Pb replacing Ga in URhGa (P-62m, #189) (16.7% Pb doping) was studied in DFT-HSE06, where its electronic density of states near the Fermi level (within about 0.4 eV) equals 0.477 states/eV per atom, its spin polarization ratio near the Fermi energy equals -2.49 %, its total magnetic moment per cell equals 13.87 μ_B and its maximum site-projected spin moment equals 1.976 μ_B.